Calculated properties

## crystalline V3ZrC4 on amorphous Al2O3
r2SCAN meta-GGA results
remark: a learned potential made the glass
workfunction of the detached gate metal: 3.711 eV
unrelaxed W_sep: 1.142 J/m^2

## crystalline W₃Al/amorphous alumina interface, with 7 O/nm² at the interface
r2SCAN meta-GGA results
remark: a learned potential made the glass
workfunction of the detached gate metal: 4.822 eV
unrelaxed W_sep: 1.808 J/m^2

## largely disordered PbTi/amorphous alumina interface
r2SCAN meta-GGA results
remark: a learned potential made the glass
workfunction of the detached gate metal: 3.795 eV
unrelaxed W_sep: 1.148 J/m^2

## crystalline HfZrN2 on amorphous ZrO2 with 7 O/nm² between them
r2SCAN meta-GGA results
remark: a learned potential made the glass
workfunction of the detached gate metal: 4.894 eV

## crystalline Zr₃YC₄/amorphous zirconia interface, with 2 O/nm² at the interface
r2SCAN meta-GGA results
remark: a learned potential made the glass
workfunction of the detached gate metal: 4.325 eV
unrelaxed W_sep: 3.990 J/m^2

## crystalline MoTi/amorphous alumina interface, with 7 O/nm² at the interface
r2SCAN meta-GGA results
remark: a learned potential made the glass
workfunction of the detached gate metal: 4.802 eV
unrelaxed W_sep: 2.374 J/m^2

## crystalline HfWC2 on amorphous Al2O3 with 2 O/nm² between them
r2SCAN meta-GGA results
remark: a learned potential made the glass
workfunction of the detached gate metal: 5.159 eV
unrelaxed W_sep: 2.717 J/m^2

## crystalline Nb₃MoC₄/amorphous zirconia interface, with 7 O/nm² at the interface
r2SCAN meta-GGA results
remark: a learned potential made the glass
workfunction of the detached gate metal: 5.610 eV

## Ti₃Nb/amorphous hafnium silicate interface
r2SCAN meta-GGA results
remark: a learned potential made the glass
workfunction of the detached gate metal: 3.544 eV
unrelaxed W_sep: 3.098 J/m^2

## ScZn/amorphous alumina interface
r2SCAN meta-GGA results
remark: a learned potential made the glass
workfunction of the detached gate metal: 3.140 eV
unrelaxed W_sep: 3.349 J/m^2

## crystalline CuNi/amorphous hafnium silicate interface, with 2 O/nm² at the interface
r2SCAN meta-GGA results
remark: a learned potential made the glass
workfunction of the detached gate metal: 5.388 eV
unrelaxed W_sep: 1.336 J/m^2

## MnTc/amorphous zirconia interface
r2SCAN meta-GGA results
remark: a learned potential made the glass
workfunction of the detached gate metal: 4.276 eV
unrelaxed W_sep: 2.702 J/m^2

## largely disordered AgPb/amorphous hafnium oxide interface, with 4.5 O/nm² at the interface
r2SCAN meta-GGA results
remark: a learned potential made the glass
workfunction of the detached gate metal: 4.606 eV

## crystalline Mo₃HfN₄/amorphous zirconia interface, with 7 O/nm² at the interface
r2SCAN meta-GGA results
remark: a learned potential made the glass
workfunction of the detached gate metal: 5.053 eV

## crystalline V₃AlN₄/amorphous hafnium oxide interface
r2SCAN meta-GGA results
remark: a learned potential made the glass
workfunction of the detached gate metal: 3.093 eV
unrelaxed W_sep: 1.932 J/m^2

## crystalline TiW on amorphous Al2O3
r2SCAN meta-GGA results
remark: a learned potential made the glass
workfunction of the detached gate metal: 4.522 eV
unrelaxed W_sep: 3.854 J/m^2

## crystalline TiAlC₂/amorphous hafnium oxide interface, with 2 O/nm² at the interface
r2SCAN meta-GGA results
remark: a learned potential made the glass
workfunction of the detached gate metal: 4.523 eV
unrelaxed W_sep: 3.326 J/m^2

## CoPt/amorphous hafnium oxide interface
r2SCAN meta-GGA results
remark: a learned potential made the glass
workfunction of the detached gate metal: 4.797 eV
unrelaxed W_sep: 1.651 J/m^2

## crystalline NbZrN₂/amorphous alumina interface, with 4.5 O/nm² at the interface
r2SCAN meta-GGA results
remark: a learned potential made the glass
workfunction of the detached gate metal: 5.617 eV

## crystalline W3Zr on amorphous ZrO2 with 4.5 O/nm² between them
r2SCAN meta-GGA results
remark: a learned potential made the glass
workfunction of the detached gate metal: 4.545 eV
unrelaxed W_sep: 3.869 J/m^2

## largely disordered Al₃Ni/amorphous alumina interface, with 7 O/nm² at the interface
r2SCAN meta-GGA results
remark: a learned potential made the glass
workfunction of the detached gate metal: 4.518 eV

## crystalline W₃Rh/amorphous alumina interface, with 2 O/nm² at the interface
r2SCAN meta-GGA results
remark: a learned potential made the glass
workfunction of the detached gate metal: 4.949 eV
unrelaxed W_sep: 3.060 J/m^2

## largely disordered HfOs/amorphous alumina interface
r2SCAN meta-GGA results
remark: a learned potential made the glass
workfunction of the detached gate metal: 3.629 eV
unrelaxed W_sep: 4.733 J/m^2

## largely disordered BeTa/amorphous hafnium oxide interface, with 2 O/nm² at the interface
r2SCAN meta-GGA results
remark: a learned potential made the glass
workfunction of the detached gate metal: 4.232 eV
unrelaxed W_sep: 3.512 J/m^2

## crystalline TaZrC2 on amorphous HfO2 with 7 O/nm² between them
r2SCAN meta-GGA results
remark: a learned potential made the glass
workfunction of the detached gate metal: 4.930 eV

## largely disordered BaLa/amorphous zirconia interface
r2SCAN meta-GGA results
remark: a learned potential made the glass
workfunction of the detached gate metal: 2.550 eV
unrelaxed W_sep: 3.973 J/m^2

## Mo3Pb on amorphous ZrO2
r2SCAN meta-GGA results
remark: a learned potential made the glass
workfunction of the detached gate metal: 4.127 eV
unrelaxed W_sep: 0.748 J/m^2

## crystalline Nb₃Zr/amorphous hafnium silicate interface, with 4.5 O/nm² at the interface
r2SCAN meta-GGA results
remark: a learned potential made the glass
workfunction of the detached gate metal: 4.151 eV
unrelaxed W_sep: 1.744 J/m^2

## PtRu on amorphous HfSiO4
r2SCAN meta-GGA results
remark: a learned potential made the glass
workfunction of the detached gate metal: 4.999 eV
unrelaxed W_sep: 0.891 J/m^2

## largely disordered CrZr on amorphous Al2O3 with 7 O/nm² between them
r2SCAN meta-GGA results
remark: a learned potential made the glass
workfunction of the detached gate metal: 3.605 eV

## crystalline Mo3Pd on amorphous Al2O3 with 7 O/nm² between them
r2SCAN meta-GGA results
remark: a learned potential made the glass
workfunction of the detached gate metal: 5.376 eV
unrelaxed W_sep: 1.619 J/m^2

## crystalline HfAlC₂/amorphous zirconia interface
r2SCAN meta-GGA results
remark: a learned potential made the glass
workfunction of the detached gate metal: 4.247 eV
unrelaxed W_sep: 4.057 J/m^2